First-principles data

amorphous InGaZnO₄ quenched at 270 K/ps, O atom (neighbours Ga at 1.86 Å (which has 4 O), Zn at 1.95 Å (4 O), In at 2.09 Å (4 O)), melt-quench model no. 2, without defects, 1 eV smearing, energy calibration from the experimental ZnO peak position / LAK with a full core hole on r2SCAN geometries (remark: such values missed their lab check; a learned potential made the glass) / onset of the O K-edge absorption (where the cross-section reaches 0.25 Mb): 532.24 eV / centroid of the O K-edge absorption (over 528 to 548 eV): 538.37 eV / peak energy of the O K-edge absorption (the only peak): 534.7 eV